Computed values

When pyrite-type ruthenium disulfide [Pa-3, cubic] is calculated with DD-r²SCANH with spin-orbit coupling, the Eg^dir − Eg (DD-r2SCANH) is 0.30 eV.
When AlLuB2O6 [C2/c, monoclinic] is calculated with DD-r²SCANH with spin-orbit coupling, the Eg^dir − Eg (DD-r2SCANH) is 0.09 eV.
We ran DD-r²SCANH with spin-orbit coupling on Ag2CsPS4 [C2/c, monoclinic] and found that its Eg^dir − Eg (DD-r2SCANH) is 0.25 eV.
We ran DD-r²SCANH with spin-orbit coupling on BaSbO2I [Cmcm] and found that its Eg^dir − Eg (DD-r2SCANH) is 0.12 eV.
When BaMgMo2O8 [P-3m1] is calculated with DD-r²SCANH with spin-orbit coupling, the Eg^dir − Eg (DD-r2SCANH) is 0.06 eV.
When tellurium dioxide [Pna2_1, orthorhombic] is calculated with DD-r²SCANH with spin-orbit coupling, the Eg^dir − Eg (DD-r2SCANH) is 0.00 eV.
We ran DD-r²SCANH with spin-orbit coupling on AgRaTeF [P4/nmm, tetragonal] and found that its Eg^dir − Eg (DD-r2SCANH) is 0.00 eV.
We ran DD-r²SCANH on NaAlO2 [Pna21] and found that its Eg^dir − Eg (DD-r2SCANH) is 0.06 eV.
We ran DD-r²SCANH with spin-orbit coupling on MgRb2H2F2 [I4/mmm, tetragonal] and found that its Eg^dir − Eg (DD-r2SCANH) is 0.01 eV.
We ran DD-r²SCANH with spin-orbit coupling on MgAg2I4 [I-42m, tetragonal] and found that its Eg^dir − Eg (DD-r2SCANH) is 0.00 eV.
When Rb2BrCl5 [R-3m] is calculated with DD-r²SCANH with spin-orbit coupling, the Eg^dir − Eg (DD-r2SCANH) is 0.21 eV.
When rock-salt barium oxide [Fm-3m, cubic] is calculated with DD-r²SCANH with spin-orbit coupling, the Eg^dir − Eg (DD-r2SCANH) is 0.00 eV.
We ran DD-r²SCANH with spin-orbit coupling on Cs2InCl4 [C2/m] and found that its Eg^dir − Eg (DD-r2SCANH) is 0.45 eV.
When Ruddlesden-Popper ZrBa2O4 is calculated with DD-r²SCANH with spin-orbit coupling, the Eg^dir − Eg (DD-r2SCANH) is 0.16 eV.
We ran DD-r²SCANH with spin-orbit coupling on Tl4(OH)Cl3 [R3] and found that its Eg^dir − Eg (DD-r2SCANH) is 0.00 eV.
We ran DD-r²SCANH with spin-orbit coupling on AgScS2 [P3m1] and found that its Eg^dir − Eg (DD-r2SCANH) is 0.53 eV.